Calculated properties

InAl<sub>7</sub>N<sub>5</sub>AsP<sub>2</sub> in Pm, #6 | HSEsol | harmonic mean of the directional hole effective masses 0.369 m₀ | enthalpy of mixing ΔH<sub>mix</sub> from the Pm end members InAl<sub>7</sub>N<sub>5</sub>P<sub>3</sub> and InAl<sub>7</sub>N<sub>5</sub>As<sub>3</sub> -4.596 meV per atom
Ba5AsP7 in Cm | r²SCAN+D4 | harmonic mean of the directional hole effective masses 0.810 m₀
CsRbZn2I6 in Cm | r2SCAN (remark: doubtful) | harmonic mean of the directional hole effective masses 1.598 m₀
La<sub>2</sub>Al<sub>2</sub>O<sub>2</sub>Se<sub>3</sub>S in Pmc2<sub>1</sub>, #26 | PBEsol | harmonic mean of the directional hole effective masses 0.467 m₀ | VRH shear modulus G 41.54 GPa | E<sub>VRH</sub> 106.4 GPa | polycrystalline Poisson's ratio ν (Hill average) 0.281 | speed of sound (longitudinal, polycrystalline) 4.957 km/s
Sc<sub>2</sub>O<sub>2</sub>Se in P-3m1, #164 | GAM | harmonic mean of the directional hole effective masses 0.510 m₀ | VRH shear modulus G 59.87 GPa | E<sub>VRH</sub> 153.1 GPa | elastic constant C<sub>11</sub> 189.3 GPa | elastic constant C<sub>12</sub> 73.93 GPa
ordered SbSeBr<sub>0.5</sub>Cl<sub>0.5</sub> in Cm, #8 | PBEsol+D3(BJ) | harmonic mean of the directional hole effective masses 0.718 m₀
FrAgO<sub>2</sub> in Cmcm, #63 | PBEsol+U (remark: doubtful) | harmonic mean of the directional hole effective masses 2.556 m₀
Li<sub>3</sub>NbSeTe<sub>3</sub> in R3m, #160 | AM05 (remark: doubtful: the gap is so narrow that the bands may be inverted) | harmonic mean of the directional hole effective masses 0.256 m₀
Cd<sub>3</sub>Pb<sub>2</sub>STe<sub>4</sub> in R3m, #160 | PBEsol | harmonic mean of the directional hole effective masses 0.337 m₀
Al<sub>3</sub>NP<sub>2</sub> in Imm2, #44 | r²SCAN+D3(BJ) | harmonic mean of the directional hole effective masses 0.496 m₀
CsKTeBr<sub>4</sub>I<sub>2</sub> in I-4m2, #119 | PBEsol | harmonic mean of the directional hole effective masses 0.955 m₀ | maximum zone-centre vibrational frequency of the computational cell 190.1 cm-1
Sr4GeTe5 in I4/mmm | optB88-vdW | harmonic mean of the directional hole effective masses 0.405 m₀
ordered In<sub>0.2</sub>Ga<sub>0.2</sub>Al<sub>0.6</sub>N in R3m, #160 | TASK | harmonic mean of the directional hole effective masses 0.779 m₀
CaZnAsF in P4/nmm | PBEsol (remark: doubtful) | harmonic mean of the directional hole effective masses 0.344 m₀
Tl<sub>2</sub>CdF<sub>4</sub> in I4/mmm, #139 | LDA (remark: doubtful) | harmonic mean of the directional hole effective masses 1.438 m₀
AlFeB2O6 in R-3 | r2SCAN (remark: not the ground state; doubtful) | harmonic mean of the directional hole effective masses 2.301 m₀
ScBS3 in C2/m | r2SCAN | harmonic mean of the directional hole effective masses 0.797 m₀
CaCu2GeS4 in I222 | HSE06 (remark: doubtful) | harmonic mean of the directional hole effective masses 0.815 m₀
Cs<sub>3</sub>Tl<sub>2</sub>InO<sub>6</sub> in C2/m, #12 | r2SCAN (remark: doubtful) | harmonic mean of the directional hole effective masses 1.769 m₀
AuRhSe<sub>2</sub> in R-3m, #166 | r2SCAN | harmonic mean of the directional hole effective masses 0.776 m₀
CuAgHgSnSe4 in I-4 | HSE12 | harmonic mean of the directional hole effective masses 0.204 m₀
PbAg<sub>2</sub>Se<sub>2</sub> in P-3m1, #164 | vdW-DF2 (remark: doubtful) | harmonic mean of the directional hole effective masses 0.858 m₀
NiSe<sub>6</sub>I<sub>2</sub> in P-1, #2 | rVV10 (remark: doubtful: the gap is so narrow that the bands may be inverted) | harmonic mean of the directional hole effective masses 1.292 m₀
Na<sub>2</sub>MgZrS<sub>4</sub> in P2/m, #10 | r2SCAN | harmonic mean of the directional hole effective masses 0.703 m₀
SnPbInI<sub>7</sub> in Cm, #8 | LDA (remark: doubtful) | harmonic mean of the directional hole effective masses 0.515 m₀
ordered Ge<sub>0.2</sub>Si<sub>0.8</sub>C in I-4, #82 | v2-sregTM | harmonic mean of the directional hole effective masses 0.473 m₀
Rb<sub>2</sub>Li<sub>2</sub>CaZnSe<sub>4</sub> in C222, #21 | r2SCAN | harmonic mean of the directional hole effective masses 0.999 m₀
KLi2Sb in Amm2 | WC (remark: doubtful) | harmonic mean of the directional hole effective masses 0.419 m₀
InGaSSe<sub>2</sub> in R3m, #160 | r²SCAN+D3(BJ) | harmonic mean of the directional hole effective masses 0.548 m₀
LaSbO<sub>4</sub> in I4<sub>1</sub>/a, #88 | r²SCAN+D3(BJ)-ATM (remark: doubtful) | harmonic mean of the directional hole effective masses 4.011 m₀
Hf<sub>2</sub>ZrNi<sub>4</sub>Sb<sub>4</sub> in I-42m, #121 | PBEsol | harmonic mean of the directional hole effective masses 0.586 m₀ | VRH shear modulus G 69.30 GPa | E<sub>VRH</sub> 175.1 GPa | elastic constant C<sub>11</sub> 225.4 GPa | elastic constant C<sub>12</sub> 75.57 GPa | elastic constant C<sub>13</sub> 72.93 GPa
ordered BaYAgS<sub>2</sub>Te<sub>0.5</sub>Se<sub>0.5</sub> in Amm2, #38 | r²SCAN+D3(BJ)-ATM (remark: doubtful) | harmonic mean of the directional hole effective masses 0.671 m₀